At the r²SCAN+rVV10 level, a film of I4/m Ti₅Te₄(110) on Fm3̄m RbI(100) (remark: this method failed a lab check: work of separation) shows a separation work of 0.296 J m-2.

At the r²SCAN+rVV10 level, Pna21 ZnCl2(110) on Pnma SrCaGe(101) shows a separation work of 1.24 J m-2, a shortest nearest-neighbor distance across the interface of 2.32 Å and an interface dipole of 1.37 eV.

According to r²SCAN+rVV10, P21/c ZrO2(11-1) on P2/c ZnWO4(111) has a separation work of 1.64 J m-2, a shortest nearest-neighbor distance across the interface of 1.97 Å and an interface dipole of -0.842 eV.

According to r²SCAN+rVV10, Pnma PtGe(101) on F-43m BAs(110) (remark: this method failed a lab check: work of separation) has a separation work of 1.92 J m-2.

At the r²SCAN+rVV10 level, a film of Pbcn Mo₂C(101) on P4₂/nmc HfO₂(101) (remark: this method failed a lab check: work of separation) shows a separation work of 1.88 J m-2.

At the r²SCAN+rVV10 level, a film of Pm3̄m TiTc(110) on Fm3̄m MgO(100) (remark: this method failed a lab check: work of separation) shows a separation work of 0.855 J m-2.

At the r²SCAN+rVV10 level, the interface between TiAl(101) and anti-CdI2-structured Ta₂C(011̄1) shows an ideal work of separation (W_sep) of 3.96 J m-2, a work of adhesion (limited to the metal's work of cohesion) of 3.96 J m-2, a wetting angle of 21.3 ° and an interfacial distance of 2.21 Å.

At the r²SCAN+rVV10 level, a film of R3̄m NaYS₂(0001) on Pbam Pb₃O₄(110) shows a separation work of 0.677 J m-2, a shortest nearest-neighbor distance across the interface of 2.20 Å and an interface dipole of -1.52 eV.